DFT results

PBE+D3(BJ) run on AlCu2InO4 (P-3m1), -2.4% biaxial strain in the (0001) plane, other dimensions held finished: strain energy = 12.09 meV/atom, average of the two in-plane principal stresses (tension taken as positive) = -7.084 GPa
MACE-MPA-0 (machine-learned potential) run on Rh3Si2 (P-3m1), -1% biaxial strain in the (0001) plane finished: strain energy = 2.460 meV/atom, average of the two in-plane principal stresses (tension taken as positive) = -2.784 GPa
GFN1-xTB (tight binding) run on Ge5Si9 (Cm, monoclinic), sheared by +3.6% between the [001] and [010] axes finished: strain energy = 4.472 meV/atom, shear stress = 1.735 GPa
MACE-MPA-0 (machine-learned potential) run on CNNbTa (Cm, monoclinic), uniaxial strain ∥ [010]: -1.2% finished: strain energy = 2.280 meV/atom, uniaxial tensile stress (negative in compression) = -5.504 GPa
GGA-PBEsol run on trigonal yttrium oxide fluoride, (0001) biaxial strain, ε∥ = +2.4%, ε⊥ = 0 (remark: doubtful) finished: strain energy = 11.61 meV/atom
AM05 run on wurtzite cuprous iodide, uniaxial strain ∥ [0001]: +1% finished: strain energy = 0.400 meV/atom
SevenNet-l3i5 (machine-learned potential) run on InAlPSb (R3m), -1% biaxial strain in the (0001) plane finished: strain energy = 1.748 meV/atom, average of the two in-plane principal stresses (tension taken as positive) = -0.989 GPa
MACE-MPA-0 (machine-learned potential) run on MgO6Zn5 (R3, rhombohedral), +2% biaxial strain parallel to (0001) finished: strain energy = 6.107 meV/atom, average of the two in-plane principal stresses (tension taken as positive) = 3.832 GPa
r²SCAN run on BiNbTe4 (Imma), -1% biaxial strain in the (010) plane finished: strain energy = 0.994 meV/atom, average of the two in-plane principal stresses (tension taken as positive) = -0.433 GPa
GFN1-xTB (tight binding) run on Ge5Si3 (P3m1, trigonal), uniaxial strain ∥ [11-20]: -0.8% finished: strain energy = 0.525 meV/atom, uniaxial tensile stress (negative in compression) = -0.873 GPa
PET-OMAD-S+D3(BJ) (machine-learned potential) run on MoSSe (P-6m2, hexagonal), +1% biaxial strain parallel to (0001) finished: strain energy = 2.820 meV/atom, average of the two in-plane principal stresses (tension taken as positive) = 2.546 GPa
PET-OMat-S (machine-learned potential) run on Al2TaNbN4O2 (P1), -2.4% uniaxial strain along [100], other dimensions held finished: strain energy = 3.474 meV/atom, uniaxial tensile stress (negative in compression) = -2.654 GPa